Al3RhY10 in P63/mmc, no. 194; DFT (r2SCAN); upper limit of the phonon spectrum 245 cm-1; centroid of the phonon DOS 131 cm-1; Debye temperature θ_D from the average phonon frequency 251 K; largest phonon band gap 13 cm-1; zero-point energy (ZPE) 24.3 meV atom⁻¹; mass-specific isochoric heat capacity at 298 K 0.313 J/g·K
ZnMgAgF6 in C2/c, no. 15; DFT (r2SCAN); upper limit of the phonon spectrum 532 cm-1; highest zone-centre LO frequency 532 cm-1; centroid of the phonon DOS 265 cm-1; Debye temperature θ_D from the average phonon frequency 509 K; largest phonon band gap 0 cm-1; zero-point energy (ZPE) 49.4 meV atom⁻¹
Li2ZnCl4 in Pnma; DFT (r2SCAN); upper limit of the phonon spectrum 370 cm-1; highest zone-centre LO frequency 370 cm-1; centroid of the phonon DOS 179 cm-1; Debye temperature θ_D from the average phonon frequency 342 K; largest phonon band gap 0 cm-1; zero-point energy (ZPE) 33.2 meV atom⁻¹
MnCu2Te2 in F-43m, no. 216; DFT (r2SCAN); upper limit of the phonon spectrum 202 cm-1; highest zone-centre LO frequency 198 cm-1; centroid of the phonon DOS 118 cm-1; Debye temperature θ_D from the average phonon frequency 226 K; largest phonon band gap 0 cm-1; zero-point energy (ZPE) 21.9 meV atom⁻¹
BiYBa2O6 in C2/m, no. 12; DFT (r2SCAN); upper limit of the phonon spectrum 691 cm-1; centroid of the phonon DOS 265 cm-1; Debye temperature θ_D from the average phonon frequency 509 K; largest phonon band gap 108 cm-1; zero-point energy (ZPE) 49.3 meV atom⁻¹; mass-specific isochoric heat capacity at 298 K 0.316 J/g·K
Ti2Bi2Sr2OF2 in I4/mmm, no. 139; DFT (r2SCAN) (remark: may be too low, without LO-TO splitting); upper limit of the phonon spectrum 506 cm-1
FeZrP in Pnma, no. 62; DFT (r2SCAN); upper limit of the phonon spectrum 389 cm-1; centroid of the phonon DOS 229 cm-1; Debye temperature θ_D from the average phonon frequency 440 K; largest phonon band gap 59 cm-1; zero-point energy (ZPE) 42.6 meV atom⁻¹; mass-specific isochoric heat capacity at 298 K 0.376 J/g·K
PaTl2Br6 in P21/c, no. 14; r2SCAN+rVV10; upper limit of the phonon spectrum 205 cm-1; highest zone-centre LO frequency 205 cm-1; centroid of the phonon DOS 81 cm-1; Debye temperature θ_D from the average phonon frequency 156 K; largest phonon band gap 57 cm-1; zero-point energy (ZPE) 15.1 meV atom⁻¹